DFT results

Compound & Space group & Case & Functional & Result \\
\hline
Nd3Cu4Ge4 & Immm, no. 71 & (0 1 1) face, outermost layer Nd, subsurface Cu and Ge & DFT (r2SCAN) & work function φ 3.46 eV \\
YSc2Zn & Immm, no. 71 & (0 0 1) face, outermost layer Sc, subsurface Sc and, on the other side, outermost layer YZn, subsurface Sc & DFT (r2SCAN) & average surface energy 1.23 J/m^2; isotropic part of the mean tensile surface stress 0.5 N/m \\
Pd3Sn4 & C2/m & (010) surface, ending in Pd3Sn4 over Pd3Sn4 & DFT (r2SCAN) & directionally averaged tensile surface stress 1.3 N/m \\
BaSnF4 & P4/nmm, no. 129 & (0 0 1) face, outermost layer Sn, subsurface 2 F, from the bulk band edges & hybrid DFT (HSE06) & ionization potential 6.28 eV \\